DFT results

Task: estimate the r2SCAN+rVV10 result for the reaction MoF6 → MoF5* + F* on clean (111) facet of Rh (in-plane cell area 0.99 nm²) (remark: r2SCAN+rVV10's magnetism here may be an artefact).
Answer: Mo-F distance at the transition state (a bond that the reaction breaks) 2.61 Å, lower bound on the transition state's imaginary frequency 81 cm-1 and zero-point correction to the transition-state energy (relative to the separated reactants) -0.04 eV

Q: What does r2SCAN+rVV10 give for the reaction F* + MoO2Cl2 → MoO2FCl2* (bound by one of its O in the place of that F) on F-terminated TiN(111) (a full F monolayer on the sites of the next N layer) (in-plane cell area 0.93 nm²) (remark: the saddle may be that of another motion)?
A: The Mo-F distance at the transition state (a bond that the reaction forms) is 2.09 Å, the O-Ti distance at the transition state (a bond that the reaction forms) is 1.99 Å, the F-Ti distance at the transition state (a bond that the reaction breaks, shortest of 3) is 2.01 Å, the F-Ti distance at the transition state (a bond that the reaction breaks, longest of 3) is 3.16 Å, the lower bound on the transition state's imaginary frequency is 60 cm-1 and the zero-point correction to the transition-state energy (relative to the separated reactants) is 0.02 eV.